Formula  Space group  Case  Theory  Remark  Result
hydroxylated α-Al2O3(0001) slab bearing 15.3 bridging OH per square nanometer of surface  -  band of the bend of OH bonded to two Al (mixed with the rock of CH3 bonded to Si; the 3rd highest in wavenumber of 3 such; 2 modes per cell) at the reacting site after the step O-H* + SiMe3Cl → O-SiMe3* + HCl, supercell cross-section 1.4 nm²  r2SCAN+rVV10  such values missed their lab check in r2SCAN+rVV10; the product may have lower forms  lower end of the band's harmonic frequency range 782 1/cm; ν̃_harm of the band's highest-wavenumber component 806 1/cm; harmonic infrared absorption frequency for surface-normal polarisation 783 1/cm; infrared absorption wavenumber (harmonic approx., in-plane field) 793 1/cm
H12Si108 model of a-Si:H with 10% H  -  one N2 molecule  r2SCAN on r2SCAN+rVV10 geometries  not checked against measurements; a learned potential made the glass; for the intact gas, which may also react with the glass; may be too low, as a cell with no path isn't counted; in some cells the gas is partly an ion, which semilocal DFT favours  permeation energy barrier ΔE_perm (top of the easiest pathway through the glass, with the free gas as zero), median value for 3 cells 2.81 eV; median Ea for diffusion (highest transition state on the easiest route through the glass vs. the most stable site, n = 3 cells) 2.10 eV
polar orthorhombic (Pca21) Hf0.5Zr0.5O2 with Nb on 12.5% of the cation sites and N on 6.25% of the anion sites  -  stress-free, one quasi-random Hf14Zr14Nb4O60N4 cell, uniform polarization reversal through the tetragonal structure  HSE06 on r2SCAN+rVV10 geometries  not checked against measurements; the tetragonal structure is distorted  ferroelectric switching energy barrier 50.6 meV per formula unit
the gas-phase dissociation GaCp → Ga + Cp  -  -  B2GP-PLYP-D3(BJ)//ωB97X-D3(BJ)  not checked against measurements  ΔE_diss(0 K) 3.74 eV
elementary step cyclo[C(CHC)CH(O)CHCCHCH]* → cyclo[C(CHC)CH(O)CHCCCH]* + H* on the Ru(10-11) surface  -  -  RPBE//rev-vdW-DF2  -  intrinsic activation energy of the surface step, from the adsorbed reactant 0.75 eV
As2Se3  C2/m  interstitial W  r2SCAN+rVV10 with HSE06 band edges  a lower state may be missing; this method missed its lab check on levels  ZPL position for hole capture by a center of charge 0 0.58 eV; Franck–Condon shift for hole capture at charge 0 0.18 eV; ⟨ħω⟩ (h⁺ capture, initial q = 0) 18 meV; lower bound on the Huang–Rhys factor S for hole capture in charge state 0 9.9; classical NMP hole-capture barrier (initial charge state 0) 0.22 eV; luminescence band width at room temperature for capture of a hole by the defect with charge 0 0.23 eV
CH3NCH2 adspecies on the Si termination of NbSi2(10-12)  -  -  optB88-vdW//rev-vdW-DF2  the same calculation in rev-vdW-DF2 missed its lab check on binding energies  free energy of adsorption with harmonic vibrational contributions at 200 °C and 10 Pa -0.43 eV; free energy of adsorption with harmonic vibrational contributions at 300 °C and 10 Pa -0.15 eV; free energy of adsorption with harmonic vibrational contributions at 400 °C and 10 Pa 0.13 eV
the gas-phase dissociative electron attachment e⁻ + CF3CF=CH2 → CF3 + CH2=CF⁻  -  parent molecule: 2,3,3,3-tetrafluoropropene  ωB97M-V//ωB97X-D3(BJ)  not checked against measurements  thermochemical threshold at 0 K 3.08 eV
gas-phase reaction GaCl2(hfac) → GaCl2 + hfac  -  hfac: hexafluoroacetylacetonato  a collision-limit estimate on PBE0-D3(BJ)  not checked against measurements  log10 of the upper limit to the high-pressure-limit rate constant (s⁻¹) at 200 °C -24.8; log10 of the upper limit to the high-pressure-limit rate constant (s⁻¹) at 300 °C -16.8; log10 of the upper limit to the high-pressure-limit rate constant (s⁻¹) at 400 °C -11.1
non-crystalline HfO2  -  reaction Hf-O + CH3OH → Hf-OCH3 + H-O of one molecule with one Hf-O bond, for one 2.12 Å bond chosen as representative, with 6 O around the Hf under attack and 4 Hf around the leaving O, at 89°, 102° and 137° to the bond  r2SCAN+rVV10  this method missed its lab check on reaction energies; a learned potential made the glass; other bonds change too; the search is unsure in glasses with a metal; the molecule falls apart with no barrier  ΔrE relative to the infinitely separated molecule and glass, negative if exoergic 3.35 eV
gas-phase reaction CoF2 + H2 → CoHF + HF  -  -  ωB97M-V//PBE0-D3(BJ) in PySCF  not checked against measurements  heat of reaction at 298 K (ΔH, negative if exothermic) 98.2 kJ/mol
interstitial H in amorphous In-Ga-Zn oxide (In:Ga:Zn = 1:2:1)  -  171-atom sample no. 6, Fermi level at the conduction band minimum, against ½H2  HSE  a learned potential made the glass; not checked against measurements  formation energy of the energetically most favourable site, charge +1 -0.80 eV; defect formation energy at the lowest-energy site (q = -1, only the hydride counted for q = -1) 0.72 eV
L1₁-ordered PtCu  -  at the r2SCAN equilibrium geometry  r2SCAN + Boltzmann transport with a constant mean free path  this method missed its lab check; the mean Hall coefficient's sign depends on the scattering that is assumed; the bands' parts of the mean Hall coefficient nearly cancel, so unequal scattering could change even its sign; so anisotropic that a polycrystal's value can lie far from the mean  ordinary low-field Hall coefficient RH for B ∥ a at 295 K (negative for electrons) -0.445 ×10⁻¹⁰ m³/C; RH (ordinary, B → 0, B ∥ c, T = 295 K, negative if electron-like) 0.628 ×10⁻¹⁰ m³/C; ordinary RH at 295 K (low-field limit, directional average, negative if electron-like) -0.087 ×10⁻¹⁰ m³/C
clean Rh(111) surface  -  N atom (bonded to N and C, and to Rh of the surface) of intact adsorbed benzotriazole, areal coverage of 1.01 per square nanometer  PBEsol ΔSCF on r2SCAN+rVV10 geometries  not checked against measurements  core-level N 1s binding-energy shift (relative to N bonded to N and C in gaseous benzotriazole, after adding the adsorbate-free surface's work function) -1.21 eV
e + SiF3(NiPr2) → F + SiF2(NiPr2)+ + 2e (dissociative ionization, gas phase)  -  -  B2GP-PLYP-D3(BJ)//ωB97X-D3(BJ)  not checked against measurements  thermochemical threshold at 0 K 13.71 eV
gaseous CrCl  -  name: chromium monochloride  ωB97M-V//ωB97X-D3(BJ)  not checked against measurements  vertical ionisation energy (VIE) 8.28 eV; ionization energy (adiabatic) 8.20 eV; vertical first electron affinity 0.93 eV